Calculated properties

At the PBE0-D3(BJ)//ωB97X-D3(BJ) level, gas-phase ligand exchange between MoO2I2 and SiH2Cl2 to form MoO2ClI and SiH2ClI (remark: not checked against measurements) shows a H(products) − H(reactants) at 298 K of 16.4 kJ mol⁻¹.
At the ωB97M(2)//PBE0-D3(BJ) level, the gas-phase reaction ScCp2Cl → ScCp2 + Cl (remark: not checked against measurements) shows a 298 K enthalpy of reaction of 496.1 kJ mol⁻¹.
According to PW6B95-D3(BJ)//ωB97X-D3(BJ), the oxidative addition reaction RhH(CO)3 + NH3 → RhH2(NH2)(CO)3 in the gas phase (remark: the same calculation in ωB97M-V missed its lab check on transition metals' reaction enthalpies) has a H(products) − H(reactants) at 298 K of 104.8 kJ mol⁻¹.
According to r2SCAN-D4//ωB97X-D3(BJ), the oxidative addition reaction Ru(CO)3 + H2 → RuH2(CO)3 in the gas phase (remark: the same calculation in ωB97M-V missed its lab check on transition metals' reaction enthalpies) has a H(products) − H(reactants) at 298 K of -122.4 kJ mol⁻¹.
According to ωB97M-V//PBE0-D3(BJ), the gas-phase reaction TeBr2 + H2O → TeBr(OH) + HBr (remark: not checked against measurements) has a molar enthalpy of reaction, Δ_rH_m, at 298 K of 67.2 kJ mol⁻¹, a free energy change ΔG for the reaction at 298 K, 1 bar of 66 kJ mol⁻¹, a free energy change ΔG for the reaction at 500 K, 1 bar of 64 kJ mol⁻¹ and a free energy change ΔG for the reaction at 700 K, 1 bar of 62 kJ mol⁻¹.
At the r2SCAN-D4//ωB97X-D3(BJ) level, the gas-phase silylation MoO2F2 + SiHCl3 → MoO2(SiCl3)F + HF (remark: not checked against measurements; a species has a lower, rearranged form) shows a H(products) − H(reactants) at 298 K of 131.8 kJ mol⁻¹.
According to rev-vdW-DF2//PBE0-D3(BJ), the gas-phase reaction Al(CH3CH(CH3)O)(C2H5)2 → Al(CH3CH(CH3)O)(C2H5) + C2H5 (remark: not checked against measurements) has a 298 K enthalpy of reaction of 294.9 kJ mol⁻¹.
At the ωB97M-V//PBE0-D3(BJ) level, the gas-phase reaction PH2Ph → PH + C6H6 (remark: not checked against measurements; a structure keeps a stray imaginary mode) shows a molar enthalpy of reaction, Δ_rH_m, at 298 K of 202.1 kJ mol⁻¹, a free energy change ΔG for the reaction at 298 K, 1 bar of 166 kJ mol⁻¹, a free energy change ΔG for the reaction at 500 K, 1 bar of 141 kJ mol⁻¹ and a free energy change ΔG for the reaction at 700 K, 1 bar of 117 kJ mol⁻¹.
At the PBE0-D3(BJ) level, the gas-phase reaction SiMe3(iPr) → SiHMe3 + propene (remark: not checked against measurements) shows a molar enthalpy of reaction, Δ_rH_m, at 298 K of 124.3 kJ mol⁻¹ and a molar reaction entropy Δ_rS_m at 298 K and 1 bar of 165 J/(mol K).
According to r2SCAN-D4//PBE0-D3(BJ), the gas-phase reaction AlF3 + H2O → AlF2(OH) + HF (remark: not checked against measurements) has a molar enthalpy of reaction, Δ_rH_m, at 298 K of 39.1 kJ mol⁻¹.
According to CCSD(T)//ωB97X-D3(BJ), the gas-phase abstraction RuCl4 + SiH3 → RuCl3 + SiH3Cl (remark: the same calculation in ωB97M-V missed its lab check on transition metals' reaction enthalpies; a ground state's spin is unsure) has a H(products) − H(reactants) at 298 K of -224.4 kJ mol⁻¹.
At the r2SCAN-D4//PBE0-D3(BJ) level, the gas-phase reaction Ba(NEtMe)2 → BaH(NEtMe) + MeN=CHMe (remark: not checked against measurements) shows a molar enthalpy of reaction, Δ_rH_m, at 298 K of 155.8 kJ mol⁻¹.
According to ωB97M-V//ωB97X-D3(BJ), the gas-phase addition RuO4 + SiH4 → RuO2(SiH3O)(OH) (remark: not checked against measurements) has a H(products) − H(reactants) at 298 K of -359.7 kJ mol⁻¹, a Δ_rG(100 °C, 1 bar) of -320.6 kJ mol⁻¹, a Δ_rG(200 °C, 1 bar) of -309.5 kJ mol⁻¹, a Δ_rG(300 °C, 1 bar) of -298.5 kJ mol⁻¹ and a Δ_rG(400 °C, 1 bar) of -287.5 kJ mol⁻¹.
At the rev-vdW-DF2//PBE0-D3(BJ) level, the gas-phase reaction CH3CH(CH3)NCHCHNH → CH3CHNCHCHNH + CH3 shows a 298 K enthalpy of reaction of 280.3 kJ mol⁻¹.
At the CCSD(T)//PBE0-D3(BJ) level, the gas-phase reaction BiEt3 → BiHEt2 + C2H4 (remark: not checked against measurements) shows a molar enthalpy of reaction, Δ_rH_m, at 298 K of 104.5 kJ mol⁻¹.
At the ωB97M-V//ωB97X-D3(BJ) level, the gas-phase reaction Mo(cyclo[CH2CHCHCHCHCHCH])(CO)2 + Si(OH)(NH2)3 → MoH(cyclo[CH2CHCHCHCHCHCH])(OSi(NH2)3)(CO)2 (second reactant: a molecular model of a silanol on nitride; surface modeled: silicon nitride) (remark: not checked against measurements) shows a H(products) − H(reactants) at 298 K of -68.0 kJ mol⁻¹, a Δ_rG(100 °C, 1 bar) of 5.9 kJ mol⁻¹, a Δ_rG(200 °C, 1 bar) of 26.9 kJ mol⁻¹, a Δ_rG(300 °C, 1 bar) of 47.9 kJ mol⁻¹ and a Δ_rG(400 °C, 1 bar) of 68.9 kJ mol⁻¹.
At the PBE0-D3(BJ)//ωB97X-D3(BJ) level, the gas-phase reaction HN(CH3)2 + Si(O)(OSiH3)3 → CH3NHCH2 + Si(OH)(OSiH3)3 (second reactant: a molecular model of a non-bridging oxygen, which is an Si-O radical; surface modeled: silica) (remark: not checked against measurements) shows a H(products) − H(reactants) at 298 K of -124.9 kJ mol⁻¹.
According to ωB97M(2)//PBE0-D3(BJ), the gas-phase reaction BMe3 + H2S → BMe2(SH) + CH4 (remark: not checked against measurements) has a molar enthalpy of reaction, Δ_rH_m, at 298 K of -84.5 kJ mol⁻¹.
According to PBE0-D3(BJ), the gas-phase reaction CH3CH2CH2CH3 → CH3CH2CH2 + CH3 (remark: not checked against measurements) has a 298 K enthalpy of reaction of 364.0 kJ mol⁻¹ and a ΔrS at 298 K, 1 bar of 182 J/(mol K).
According to PBE0-D3(BJ)//ωB97X-D3(BJ), the gas-phase reaction HfI4 + Si(NH2)3 → HfI3 + SiI(NH2)3 (second reactant: a molecular model of a K centre, which is a threefold Si with an unpaired electron; surface modeled: silicon nitride) (remark: not checked against measurements; the pair has a much lower bound form, so the molecule may stay on the site instead; strong spin-orbit coupling is left out) has a H(products) − H(reactants) at 298 K of 10.5 kJ mol⁻¹.
At the CCSD(T)//PBE0-D3(BJ) level, the gas-phase reaction CH3CH(CH3)NHCCH → CH3CHCH3 + CHCNH (remark: not checked against measurements) shows a 298 K enthalpy of reaction of 290.0 kJ mol⁻¹.
According to ωB97M-V//PBE0-D3(BJ), the gas-phase reaction BaEt2 → BaHEt + C2H4 (remark: not checked against measurements) has a molar enthalpy of reaction, Δ_rH_m, at 298 K of 94.4 kJ mol⁻¹, a free energy change ΔG for the reaction at 298 K, 1 bar of 49 kJ mol⁻¹, a free energy change ΔG for the reaction at 500 K, 1 bar of 16 kJ mol⁻¹ and a free energy change ΔG for the reaction at 700 K, 1 bar of -17 kJ mol⁻¹.
At the ωB97M-V//PBE0-D3(BJ) level, the gas-phase reaction Al(CH3O)Cl2 → Al(CH3O)Cl + Cl (remark: not checked against measurements) shows a 298 K enthalpy of reaction of 497.3 kJ mol⁻¹.
At the r2SCAN-D4//ωB97X-D3(BJ) level, the gas-phase silylation reaction RhCl(PF3)2 + Si2H6 → Rh(SiH3)(PF3)2 + SiH3Cl (remark: not checked against measurements) shows a H(products) − H(reactants) at 298 K of -37.8 kJ mol⁻¹.